DFT results

TlAsO3 in R-3; hybrid DFT (HSE06); complexity factor of the electrons in HSE06 4.8; electron mass in HSE06, in the lightest direction 0.86 mₑ; electron mass in HSE06, in the heaviest direction 0.90 mₑ; least vertical distance from the electrons' band to the next, near its edge, in HSE06 0.68 eV; assured complexity factor of the electrons in HSE06 1; assured density-of-states mass of the electrons in HSE06 0.46 mₑ
fresnoite (TiBa2Si2O8); hybrid DFT (HSE06); complexity factor of the electrons in HSE06 2.3; electron mass in HSE06, in the lightest direction 2.64 mₑ; least vertical distance from the electrons' band to the next, near its edge, in HSE06 0.07 eV; assured complexity factor of the electrons in HSE06 1.6; assured density-of-states mass of the electrons in HSE06 4.32 mₑ; least vertical distance from the electrons' band to the next, near its edge, in HSE06, up to 5 eV 0.07 eV
BeAl2SiN4 in I-42m; hybrid DFT (HSE06); complexity factor of the electrons in HSE06 1; electron mass in HSE06, in the lightest direction 0.32 mₑ; electron mass in HSE06, in the heaviest direction 0.53 mₑ; least vertical distance from the electrons' band to the next, near its edge, in HSE06 0.00 eV; assured complexity factor of the electrons in HSE06 1; assured density-of-states mass of the electrons in HSE06 0.38 mₑ
wolframite NbInO4; hybrid DFT (HSE06); complexity factor of the electrons in HSE06 2.2; electron mass in HSE06, in the lightest direction 0.95 mₑ; electron mass in HSE06, in the heaviest direction 1.73 mₑ; least vertical distance from the electrons' band to the next, near its edge, in HSE06 0.10 eV; assured complexity factor of the electrons in HSE06 2; assured density-of-states mass of the electrons in HSE06 1.99 mₑ
orthorhombic LaYO3 in Pnma; hybrid DFT (HSE06); complexity factor of the electrons in HSE06 1.7; electron mass in HSE06, in the lightest direction 2.20 mₑ; electron mass in HSE06, in the heaviest direction 2.53 mₑ; least vertical distance from the electrons' band to the next, near its edge, in HSE06 0.05 eV; assured complexity factor of the electrons in HSE06 1.7; assured density-of-states mass of the electrons in HSE06 3.49 mₑ
bismuth tantalum oxide (Bi3TaO7) in C2221; hybrid DFT (HSE06); complexity factor of the electrons in HSE06 2.2; electron mass in HSE06, in the lightest direction 1.45 mₑ; electron mass in HSE06, in the heaviest direction 2.09 mₑ; least vertical distance from the electrons' band to the next, near its edge, in HSE06 0.11 eV; assured complexity factor of the electrons in HSE06 0.9; assured density-of-states mass of the electrons in HSE06 1.06 mₑ
lead magnesium oxide (Pb2MgO5) in Cmcm; hybrid DFT (HSE06); complexity factor of the electrons in HSE06 1; electron mass in HSE06, in the lightest direction 0.22 mₑ; electron mass in HSE06, in the heaviest direction 0.26 mₑ; least vertical distance from the electrons' band to the next, near its edge, in HSE06 2.04 eV; assured complexity factor of the electrons in HSE06 1; assured density-of-states mass of the electrons in HSE06 0.23 mₑ
Zn2AgBO4 in I-42m; hybrid DFT (HSE06); complexity factor of the electrons in HSE06 1; electron mass in HSE06, in the lightest direction 0.33 mₑ; electron mass in HSE06, in the heaviest direction 0.35 mₑ; assured complexity factor of the electrons in HSE06 1; assured density-of-states mass of the electrons in HSE06 0.33 mₑ; least vertical distance from the electrons' band to the next, near its edge, in HSE06, up to 5 eV 4.63 eV
holmium gallium oxide (Ho3GaO6) in Cmc21; hybrid DFT (HSE06) (remark: without spin-orbit coupling); complexity factor of the electrons in HSE06 1; electron mass in HSE06, in the lightest direction 0.42 mₑ; electron mass in HSE06, in the heaviest direction 0.45 mₑ; least vertical distance from the electrons' band to the next, near its edge, in HSE06 1.1 eV; assured complexity factor of the electrons in HSE06 1; assured density-of-states mass of the electrons in HSE06 0.43 mₑ
barium zinc oxide (Ba2ZnO3) in C2/c; hybrid DFT (HSE06); complexity factor of the electrons in HSE06 1; electron mass in HSE06, in the lightest direction 0.34 mₑ; electron mass in HSE06, in the heaviest direction 0.42 mₑ; least vertical distance from the electrons' band to the next, near its edge, in HSE06 0.64 eV; assured complexity factor of the electrons in HSE06 1; assured density-of-states mass of the electrons in HSE06 0.37 mₑ
praseodymium bismuth titanium oxide (PrBi7Ti6O24) in P1; hybrid DFT (HSE06) (remark: without spin-orbit coupling); complexity factor of the electrons in HSE06 1.4; electron mass in HSE06, in the lightest direction 0.83 mₑ; least vertical distance from the electrons' band to the next, near its edge, in HSE06 0.08 eV; assured complexity factor of the electrons in HSE06 1.4; assured density-of-states mass of the electrons in HSE06 1.61 mₑ; least vertical distance from the electrons' band to the next, near its edge, in HSE06, up to 5 eV 0.08 eV
magnesium cadmium oxide (Mg2CdO3) in Cmc21; hybrid DFT (HSE06); complexity factor of the electrons in HSE06 1; electron mass in HSE06, in the lightest direction 0.35 mₑ; electron mass in HSE06, in the heaviest direction 0.35 mₑ; assured complexity factor of the electrons in HSE06 1; assured density-of-states mass of the electrons in HSE06 0.34 mₑ; least vertical distance from the electrons' band to the next, near its edge, in HSE06, up to 5 eV 4.06 eV
wolframite InTaO4 in P2/c; hybrid DFT (HSE06); complexity factor of the electrons in HSE06 2.3; electron mass in HSE06, in the lightest direction 0.70 mₑ; electron mass in HSE06, in the heaviest direction 2.37 mₑ; least vertical distance from the electrons' band to the next, near its edge, in HSE06 0.13 eV; assured complexity factor of the electrons in HSE06 2.3; assured density-of-states mass of the electrons in HSE06 1.88 mₑ
orthorhombic perovskite ZnGeO3; hybrid DFT (HSE06); complexity factor of the electrons in HSE06 1; electron mass in HSE06, in the lightest direction 0.26 mₑ; electron mass in HSE06, in the heaviest direction 0.28 mₑ; assured complexity factor of the electrons in HSE06 1; assured density-of-states mass of the electrons in HSE06 0.27 mₑ; least vertical distance from the electrons' band to the next, near its edge, in HSE06, up to 5 eV 3.03 eV
ordered Mg0.75Hg0.25O in Pm-3m; hybrid DFT (HSE06); complexity factor of the electrons in HSE06 1; electron mass in HSE06, in the lightest direction 0.22 mₑ; electron mass in HSE06, in the heaviest direction 0.22 mₑ; assured complexity factor of the electrons in HSE06 1; assured density-of-states mass of the electrons in HSE06 0.22 mₑ; least vertical distance from the electrons' band to the next, near its edge, in HSE06, up to 5 eV 4.21 eV
alumotantite (TaAlO4); hybrid DFT (HSE06); complexity factor of the electrons in HSE06 2.7; electron mass in HSE06, in the lightest direction 0.78 mₑ; electron mass in HSE06, in the heaviest direction 1.93 mₑ; least vertical distance from the electrons' band to the next, near its edge, in HSE06 0.00 eV; assured complexity factor of the electrons in HSE06 1.1; assured density-of-states mass of the electrons in HSE06 1.03 mₑ
silver cadmium oxide (Ag2CdO4) in I41/amd; hybrid DFT (HSE06); complexity factor of the electrons in HSE06 6.5; electron mass in HSE06, in the lightest direction 0.82 mₑ; electron mass in HSE06, in the heaviest direction 10.76 mₑ; least vertical distance from the electrons' band to the next, near its edge, in HSE06 0.00 eV; assured complexity factor of the electrons in HSE06 6.5; assured density-of-states mass of the electrons in HSE06 4.12 mₑ
lanthanum yttrium scandium oxide (LaY3Sc4O12) in Pm; hybrid DFT (HSE06); complexity factor of the electrons in HSE06 2.2; electron mass in HSE06, in the lightest direction 1.58 mₑ; electron mass in HSE06, in the heaviest direction 7.00 mₑ; least vertical distance from the electrons' band to the next, near its edge, in HSE06 0.09 eV; assured complexity factor of the electrons in HSE06 2.2; assured density-of-states mass of the electrons in HSE06 3.12 mₑ
GaCd2PN4 in I-4; hybrid DFT (HSE06); complexity factor of the electrons in HSE06 1; electron mass in HSE06, in the lightest direction 0.28 mₑ; electron mass in HSE06, in the heaviest direction 0.30 mₑ; least vertical distance from the electrons' band to the next, near its edge, in HSE06 1.84 eV; assured complexity factor of the electrons in HSE06 1; assured density-of-states mass of the electrons in HSE06 0.28 mₑ
In2Ba3O5F2 in I4/mmm; hybrid DFT (HSE06); complexity factor of the electrons in HSE06 1.2; electron mass in HSE06, in the lightest direction 0.27 mₑ; electron mass in HSE06, in the heaviest direction 0.95 mₑ; least vertical distance from the electrons' band to the next, near its edge, in HSE06 1.06 eV; assured complexity factor of the electrons in HSE06 1.2; assured density-of-states mass of the electrons in HSE06 0.40 mₑ
BaGa2B2O7 in Cmcm; hybrid DFT (HSE06); complexity factor of the electrons in HSE06 1; electron mass in HSE06, in the lightest direction 0.38 mₑ; electron mass in HSE06, in the heaviest direction 0.48 mₑ; least vertical distance from the electrons' band to the next, near its edge, in HSE06 2.02 eV; assured complexity factor of the electrons in HSE06 1; assured density-of-states mass of the electrons in HSE06 0.44 mₑ
Ruddlesden–Popper Sn2Ba3O7; hybrid DFT (HSE06); complexity factor of the electrons in HSE06 1; electron mass in HSE06, in the lightest direction 0.32 mₑ; electron mass in HSE06, in the heaviest direction 0.59 mₑ; least vertical distance from the electrons' band to the next, near its edge, in HSE06 1.83 eV; assured complexity factor of the electrons in HSE06 1; assured density-of-states mass of the electrons in HSE06 0.38 mₑ
aeschynite-type Ta2CaO6; hybrid DFT (HSE06); complexity factor of the electrons in HSE06 1.4; electron mass in HSE06, in the lightest direction 0.89 mₑ; electron mass in HSE06, in the heaviest direction 6.88 mₑ; least vertical distance from the electrons' band to the next, near its edge, in HSE06 0.10 eV; assured complexity factor of the electrons in HSE06 1.4; assured density-of-states mass of the electrons in HSE06 2.02 mₑ
Ba3Y2O6 in I4/mmm; hybrid DFT (HSE06); complexity factor of the electrons in HSE06 2.3; electron mass in HSE06, in the lightest direction 0.85 mₑ; least vertical distance from the electrons' band to the next, near its edge, in HSE06 1.97 eV; assured complexity factor of the electrons in HSE06 2.3; assured density-of-states mass of the electrons in HSE06 2.26 mₑ; least vertical distance from the electrons' band to the next, near its edge, in HSE06, up to 5 eV 1.97 eV